Simulation summary

| crystal | symmetry | theory | computed difference between the minimum direct gap and the fundamental gap with the TASK functional [eV] |
|---|---|---|---|
| CaCs2I4 | I4/mmm | TASK | 0.14 |
| Cl4Li2Zn | Cmmm | TASK | 0.00 |
| FeOCl-type ClNZr | - | TASK | 0.00 |
| Hg2CdCl6 | P-31m | TASK | 0.22 |
| Cd3Cl2F8Pb2 | I4/mmm | TASK | 0.23 |
| FORh | P2_1/c | TASK | 0.18 |
| BeF6Mg2 | P-31m | TASK | 0.00 |
| Zn2GaSe3Br | P1 | TASK | 0.00 |
| ZrNF | P21/c | TASK | 0.43 |
| YTiO2N | Cc | TASK | 0.20 |
| Ba2NbO6Y | Fm-3m | TASK | 0.00 |
| Cl3CsZn | P6_3/mmc | TASK | 0.07 |
| AlLiO4Si | Imma | TASK | 0.00 |
| Cl6Li2Ti | P-31m | TASK | 0.02 |
| Ca3CdF10Sr | Cm | TASK | 0.04 |
| YTeBr | Cmcm | TASK | 0.40 |
| α-BrHfN | - | TASK | 0.00 |